Calculated properties

[transition-state theory on r2SCAN+rVV10 (no better than guessing on published processes)] clean Ru(0001) slab relative to AlN(0001) with NH3 on one quarter of the topmost Al atoms and NH2 on all the others, initial uptake of tricarbonyl(trimethylenemethane)ruthenium after the inhibitor acetic acid (100 Pa; a full layer wherever it stays), precursor partial pressure 10 Pa (remark: this method missed its lab check on sticking probabilities; first steps on ideal surfaces, not a film's selectivity; this approach missed its lab check on selectivity; uptake on AlN may be too low; uptake on Ru(0001) is rough): log10[uptake rate on Ru(0001) / uptake rate on AlN] at 150 °C = -9.2, log10[uptake rate on Ru(0001) / uptake rate on AlN] at 250 °C = -7.8, log10[uptake rate on Ru(0001) / uptake rate on AlN] at 350 °C = -6.7